Calculated properties

At the rSCAN level, a 2D form of Pt3SeS5 (in-plane εxx = εyy = +0.75%) shows a strain energy of 1.385 meV per atom and an average in-plane stress σ2D (+ tensile, − compressive) of 0.873 N/m.
According to PBE+D3(BJ), Cs3HI2 (#123) (remark: doubtful) has a me* of 0.78 mₑ.